Simulation summary

Formula; Symmetry; Case; Method; Remark; Surface energy per unit area [J/m2]
Co2CaSi2; I4/mmm, No. 139; (100) slab, 9.6 Å slab; r²SCAN; -; 2.01
AlY; Pm-3m, No. 221; (110) slab, 7.6 Å slab; r²SCAN; -; 1.22
Ca2NiC2; P-3m1; (010) surface, 8.9 Å film; PET-OMat-S (machine-learned potential); -; 0.52
In2IrBa; Cmcm, No. 63; (001) slab, 4.0 Å slab; MACE-MPA-0 (machine-learned potential); -; 0.68
Al3GaP3As; P3m1, No. 156; (11-20) slab, 5.8 Å slab; r²SCAN; -; 0.91
Ca2BaP2; P-3m1, No. 164; (10-11) slab, 3.6 Å slab; r²SCAN; -; 0.54
PbIn2HgCl4; C2/m, No. 12; (010) slab, 6.5 Å slab; PET-OMat-S (machine-learned potential); -; 0.17
Mo2VNb; Fm-3m, No. 225; (110) slab, 8.8 Å slab; PBEsol; -; 2.86
Cs2Li3I5; C2/m; (010) surface, 4.7 Å film; HSE06; -; 0.09
CuPt2Ti; P4/mmm, No. 123; (110) slab, 4.6 Å slab; optB88-vdW; doubtful: it includes the strain energy of another functional's geometry; 1.59
Mo5V2; C2/m, No. 12; (001) slab, 20.4 Å slab; PET-OMAD-S (machine-learned potential); -; 3.43
InLaSr; P63/mmc, No. 194; (10-10) slab, 9.7 Å slab; mBEEF; doubtful: it includes the strain energy of another functional's geometry; 0.97